Simulation summary

Formula & Symmetry & Case & Method & Remark & Result & experimental value \\
\hline
CsAgF3 & No. 12 & Cu substituting for Ag, 1 out of 6 & PBEsol+DMFT & - & largest lasting magnetic moment of any d shell in the paramagnetic regime 0.911 μB; largest equal-time local magnetic moment of any d shell 0.980 μB & - \\
Hf4Ti2SiGe3 & No. 38 & - & DFT-HSE06 & - & heat of formation -0.78 eV atom⁻¹ & - \\
hexagonal Ga2S3 & - & Li substituting for Ga (site 1 of 2), 1 out of 12 & PBEsol+D3(BJ) & - & calculated width of the largest electronic gap close to EF 1.746 eV; calculated E_LUMO − E_HOMO 1.746 eV & undoped Ga2S3 (α): band gap = 3.42 eV (77 K, transmission and reflectivity) \\
Ti5S4 (110) surface & No. 87 & 6.6 Å slab & PBEsol+DMFT & - & calculated band gap Eg 0.00 eV & - \\
GeSeTe & No. 156 & 2D sheet, 1 monolayer & HSE06+D3(BJ) & - & electronic density of states near the Fermi level (within about 0.2 eV) 0.336 states/eV per atom & - \\
SrPd2As2P2 & No. 71 & - & r2SCAN+SOC & - & cell volume per atom 21.2 Å^3/atom & - \\
Ti2PtNiAl2 & P-6m2 & neutral Ti-on-Pt antisite, 36-atom cell & TM & - & electronic density of states near the Fermi level (within about 0.4 eV) 0.788 states/eV per atom & - \\
Zr6GaBi2 (10-10) surface & No. 189 & 13.3 Å slab & DFT-r2SCAN & - & vacuum work function 3.58 eV & - \\
Mg12AuIn3 & P4/mmm & neutral Ar interstitial, 32-atom cell, from the pure elements & DFT-PBEsol & - & ΔEf 4.66 eV & - \\
CaRuP & No. 129 & - & MS-PBEl & doubtful: it includes the strain energy of another functional's geometry & heat of formation -0.76 eV atom⁻¹ & - \\
Ca6Sn2O & No. 164 & neutral He at an interstitial site, supercell size: 27 atoms & DFT-r2SCAN & - & maximum atomic displacement in the host lattice 0.232 Å & - \\
ZrNiSi & Imm2 & (100) surface, 5.9 Å film & DFT-r2SCAN & - & surface formation energy 2.34 J/m2 & - \\